Simulation summary

At the AM05 level, a substitutional Ge impurity at the Ga site (GeGa) (site 2 of 6) in Ga3AlP3Sb in P3m1 (1-in-18 replacement) (remark: doubtful: it includes the strain energy of another functional's geometry) shows a ΔE_sub of 1.04 eV.

According to vdW-DF2, Se substituting for I (1-fold site) in RbC2N2I3 in Pmmn (1 in 12) has a total spin moment per cell of 1.013 Bohr magnetons and a highest spin moment of any atom of 0.307 Bohr magnetons.

According to r2SCAN+D3(BJ)-ATM, a neutral Sn antisite on the Se site (SnSe) (site 1 of 4) in SnPtSe4 in P-3m1 (48 atoms/cell) has a calculated energy gap between occupied and unoccupied states of 0.000 eV.

According to GGA-PBEsol, a substitutional Te impurity at the At site (TeAt) in Fr2LiYAt6 in I4/mmm (1-in-18 replacement) (remark: doubtful: the cell isn't fully relaxed) has a total spin moment per cell of 0.500 Bohr magnetons and a highest spin moment of any atom of 0.179 Bohr magnetons.

At the DD-r2SCANH level, a neutral vacancy on the Si sublattice (VSi) in SnGeSi2O8 in P2/m (48 atoms/cell) shows a calculated energy gap between occupied and unoccupied states of 3.362 eV, a total spin moment per cell of 4 Bohr magnetons and a highest spin moment of any atom of 0.778 Bohr magnetons.

According to r²SCAN, a neutral Ti-on-Rh antisite (next to 4 Mg, 6 Rh and 4 Ti) in MgTi2Rh3 in P4/mmm (24-atom cell, from the pure elements) has a formation enthalpy of 2.51 eV.

At the HSE06 level, a neutral vacancy on the C sublattice (v_C) in V2CS in R-3m (28-atom supercell, referenced to the pure elements) (remark: doubtful: it includes the strain energy of another functional's geometry) shows a formation enthalpy of 1.61 eV.

According to rSCAN, YScAl2 in P4/mmm has a calculated VBM–CBM gap of 0.00 eV.

At the LDA level, As substituting for Sn in a sheet of TiNiSnS3 (1 in 6) (remark: doubtful) shows a work function φ of 4.72 eV.

At the HSE06 level, the (1 1 0) surface of Pt4Cu in I4/m (d_slab = 12.9 Å) shows a work function φ of 5.34 eV.

At the GGA-PBEsol level, a neutral Pt antisite on the La site (PtLa) (next to 3 Pt) in La8IrPt5 in I-4 (28-atom supercell, referenced to the pure elements) shows a formation enthalpy of 0.81 eV.

At the GGA-PBEsol level, Ag6ZnGa in P4/mmm shows a DOS near EF (about ±0.4 eV) of 0.292 states/eV per atom.

According to SG4, MgPd5Al2 in Fmmm has a DOS near EF (about ±0.4 eV) of 0.350 states/eV per atom.

According to HISS, a (100)-oriented slab of SrPd2Sb2 (t ≈ 14 Å, outermost Pd atoms replaced with Ni) has a work function φ of 4.15 eV.

At the r2SCAN+rVV10 level, a substitutional I impurity at the Se site (ISe) (3-fold site) in γ-Sr2GeSe4 (1-in-16 replacement) shows a total spin moment per cell of 1 Bohr magnetons and a highest spin moment of any atom of 0.225 Bohr magnetons.

According to r²SCAN, a substitutional Ti impurity at the Cr site (TiCr) in CuInCr4S8 in F-43m (1-in-8 replacement) has a DOS near EF (about ±0.4 eV) of 0.129 states/eV per atom, a degree of spin polarisation around EF of -56.69 %, a total spin moment per cell of 20 Bohr magnetons and a highest spin moment of any atom of 3.007 Bohr magnetons.